DFT results

Task: estimate the vdW-DF result for AsCl$_3$ (#148) (at 3 GPa).
Answer: computed smallest valence-to-conduction band gap at the same k-point 3.037 eV

Task: estimate the M06-2X result for MgGeAs$_2$ (#122).
Answer: computed smallest valence-to-conduction band gap at the same k-point 3.859 eV and median optical transition energy 6.997 eV

In experiments on Bi2Te3 (R-3m), the smallest direct gap is 0.18 eV.
Q: What does HSE give for Bi2Te3 (R-3c)?
A: The computed smallest valence-to-conduction band gap at the same k-point is 1.095 eV.

Q: What does HSE give for Ge$_2$HfSiO$_8$ (#47)?
A: The computed smallest valence-to-conduction band gap at the same k-point is 3.550 eV.

Task: estimate the GW (G0W0 from PBE) result for alpha-Li$_3$N.
Answer: computed smallest valence-to-conduction band gap at the same k-point 1.972 eV

Q: What does GW (G0W0 from PBE) give for CaZrPb2O6 (P4mm)?
A: The computed smallest valence-to-conduction band gap at the same k-point is 2.169 eV.

Q: What does r2SCAN0 give for CdMgSn$_2$Pb$_2$S$_6$ (#5)?
A: The computed smallest valence-to-conduction band gap at the same k-point is 1.862 eV.

Task: estimate the r²SCAN result for GeTiO$_3$ (#99).
Answer: computed smallest valence-to-conduction band gap at the same k-point 2.919 eV